Calculated properties

At the PBE0-D3(BJ)//ωB97X-D3(BJ) level, gaseous Co(NH2)(cod)⁺ (quartet, cation of: amido(1,5-cyclooctadiene)cobalt) (remark: the doublet is spin-contaminated, so the true gap may differ much) shows an electronic spin-state splitting E_doublet − E_quartet of 0.39 eV.

At the PBE0-D3(BJ)//ωB97X-D3(BJ) level, gaseous Cr(CO)4(N2)⁺ (quartet, cation of: tetracarbonyl(dinitrogen)chromium) (remark: a ground state's spin is unsure) shows an electronic spin-state splitting E_doublet − E_quartet of 0.22 eV.